With r2SCAN, we obtain for Nb segregated at the Σ9 (114)[1-10] symmetric tilt grain boundary in bcc Mo (Mo substitutional site, 2.1 Å off the boundary plane, 1 solute/0.84 nm²) (remark: this method missed its lab check) an energy of the segregated solute minus that of the solute on a substitutional site in bulk Mo of 0.05 eV. Calculations on Ni segregant at the Ti-terminated Mo(110)/TiN(111) coincidence interface (one solute per 0.98 nm² of interface, lattice-matched at 14:13 surface cells with a 0.8° twist, mismatch strain of 0.2% and -2.7% taken up by TiN) with PBEsol (remark: not checked against measurements; an idealized interface, with no sites tried inside the TiN) yield a solute binding energy at the most stable site relative to a substitutional site in bulk Mo, negative if bound of -0.42 eV.